- ordered PtS1.5Se0.5, 2D slab: WC electron affinity (EA) 4.5 eV
- CsAcSSe (R3m), (11-20) surface, 4.5 Å film: TASK electron affinity (EA) 0.4 eV
- ordered Cd0.5Zn0.5O (Pna21, #33), (100) slab, d_slab = 11.8 Å: DFT (r2SCAN) electron affinity (EA) 4.9 eV
- VN (I41md, #109), (110) slab, d_slab = 6.6 Å: DFT-PBEsol electron affinity (EA) 3.1 eV
- In2Ga4Te5Se, 2D slab: DFT (LDA) (remark: doubtful) electron affinity (EA) 3.7 eV
- Sn3S4Se2, neutral Sn vacancy defect in a sheet, supercell of 36 atoms: DFT (r2SCAN) (remark: doubtful) electron affinity (EA) 5.1 eV
- SrLaCoH6 (F-43m), (110) surface, 5.1 Å film: hybrid DFT (HSE06) (remark: doubtful) electron affinity (EA) 2.5 eV
- AgAsO3 (C2/m, #12), (110) slab, d_slab = 8.2 Å: DFT-PBEsol electron affinity (EA) 4.6 eV
- LaAuS2 (C2/m, #12), (010) slab, d_slab = 9.2 Å: HSE03 electron affinity (EA) 3.3 eV
- CsO3 (P21/c, #14), (001) slab, d_slab = 3.9 Å: DFT-PBEsol (remark: doubtful: the cells may differ in a second way, such as a distortion that only some of them made, so their differences needn't come from the stated change) electron affinity (EA) 3.5 eV
- Mg2ZnN2 (I4/mmm, #139), (110) slab, d_slab = 6.6 Å: HSE03 electron affinity (EA) 3.1 eV
- PtOF2 (Pca21, #29), 2D slab, 2-layer stack: HSE06+D3 electron affinity (EA) 8.1 eV
- GeBiSbTe4 (C2/m), sheet, 2 layers: HSE06@PBE electron affinity (EA) 4.0 eV
- CsPdO6I (P312, #149), (11-20) slab, d_slab = 10.3 Å: DFT-PBEsol electron affinity (EA) 5.6 eV
- KNO2 (P21/c, #14), (001) slab, d_slab = 13.4 Å: DFT (LDA) electron affinity (EA) 2.7 eV
- LaTaO4 (I41/a), (001) surface, 11.5 Å film: DFT-PBEsol electron affinity (EA) 2.7 eV
- PdGeS3 (Cmc21, #36), 2D slab, layer number N = 1: HLE16 electron affinity (EA) 6.4 eV
- Li5CuO4, film with its surfaces parallel to the (100) planes, around 10 Å in thickness, indices relative to the ordered structure's axes, outermost Li exchanged for K: HISS electron affinity (EA) 0.5 eV
- CaY2As2 (P4/mbm), (101) surface, 10.5 Å film: r²SCAN+SOC electron affinity (EA) 3.1 eV
- Ga2Al3P5 (C2), (100) surface, 17.3 Å film: HSE03 electron affinity (EA) 4.4 eV
- Tl5BiTe4, film with its surfaces parallel to the (110) planes, around 9 Å in thickness, indices relative to the ordered structure's axes, outermost Tl exchanged for Rb: DFT-PBEsol electron affinity (EA) 2.8 eV
- ordered Cd0.6Hg0.4S0.4Te0.6 (R3m, #160), (11-20) slab, d_slab = 8.8 Å: DFT-PBEsol electron affinity (EA) 4.3 eV
- HfSeTe (P-3m1, #164), 2D slab, 2-layer stack: r²SCAN+rVV10 electron affinity (EA) 4.8 eV
- Ca3Al2O6 (I4/mmm, #139), (101) slab, d_slab = 3.6 Å: r²SCAN+D4 electron affinity (EA) 1.9 eV